First-principles data

r²SCAN gives ZrGa₂Al₆ (space group C2/m, monoclinic) an interband part of Im ε(ω) at a photon energy of 0.5 eV of 100, an interband part of Im ε(ω) at a photon energy of 0.75 eV of 80, an interband part of Im ε(ω) at a photon energy of 1 eV of 64, an interband part of Im ε(ω) at a photon energy of 1.25 eV of 58, an interband part of Im ε(ω) at a photon energy of 1.5 eV of 56 and an interband part of Im ε(ω) at a photon energy of 2 eV of 48.
r²SCAN gives antiperovskite PdCu₃N an interband part of Im ε(ω) at a photon energy of 3 eV of 16 and an interband part of Im ε(ω) at a photon energy of 5 eV of 8.3.
r²SCAN predicts that L10 FePd has an interband part of Im ε(ω) at a photon energy of 0.5 eV of 13, an interband part of Im ε(ω) at a photon energy of 0.75 eV of 12, an interband part of Im ε(ω) at a photon energy of 1 eV of 18, an interband part of Im ε(ω) at a photon energy of 1.25 eV of 26, an interband part of Im ε(ω) at a photon energy of 1.5 eV of 27 and an interband part of Im ε(ω) at a photon energy of 2 eV of 21.
r²SCAN gives Y₂Pt₃CuAl₄ (space group P4̄m2, tetragonal) an interband part of Im ε(ω) at a photon energy of 3 eV of 5.3 and an interband part of Im ε(ω) at a photon energy of 5 eV of 8.1.
r²SCAN gives Mg5Au4Zn2 (space group C2/m) an interband part of Im ε(ω) at a photon energy of 0.5 eV of 84, an interband part of Im ε(ω) at a photon energy of 0.75 eV of 65, an interband part of Im ε(ω) at a photon energy of 1 eV of 48, an interband part of Im ε(ω) at a photon energy of 1.25 eV of 36, an interband part of Im ε(ω) at a photon energy of 1.5 eV of 27 and an interband part of Im ε(ω) at a photon energy of 2 eV of 20.
r²SCAN gives Y₂CuGa (space group P4/mmm, tetragonal) an interband part of Im ε(ω) at a photon energy of 3 eV of 13 and an interband part of Im ε(ω) at a photon energy of 5 eV of 7.5.
r²SCAN gives LaNiSi (space group P6̄m2, hexagonal) an interband part of Im ε(ω) at a photon energy of 3 eV of 10 and an interband part of Im ε(ω) at a photon energy of 5 eV of 6.9.
r²SCAN predicts that Ca2Ni3Ga2 (space group C2/m) has an interband part of Im ε(ω) at a photon energy of 0.5 eV of 54, an interband part of Im ε(ω) at a photon energy of 0.75 eV of 29, an interband part of Im ε(ω) at a photon energy of 1 eV of 21, an interband part of Im ε(ω) at a photon energy of 1.25 eV of 19, an interband part of Im ε(ω) at a photon energy of 1.5 eV of 17 and an interband part of Im ε(ω) at a photon energy of 2 eV of 12.
r²SCAN gives TiIr5 (space group Cmmm) an interband part of Im ε(ω) at a photon energy of 3 eV of 29 and an interband part of Im ε(ω) at a photon energy of 5 eV of 8.1.
r²SCAN predicts that Ba₂Pt₆ZnSi (space group R3̄m, rhombohedral) has an interband part of Im ε(ω) at a photon energy of 3 eV of 13 and an interband part of Im ε(ω) at a photon energy of 5 eV of 5.6.
r²SCAN predicts that Y₆In₂C (space group Fm3̄m, cubic) has an interband part of Im ε(ω) at a photon energy of 3 eV of 10 and an interband part of Im ε(ω) at a photon energy of 5 eV of 8.8.
r²SCAN predicts that ScZr₃O (space group Pm3̄m, cubic) has an interband part of Im ε(ω) at a photon energy of 3 eV of 14 and an interband part of Im ε(ω) at a photon energy of 5 eV of 6.2.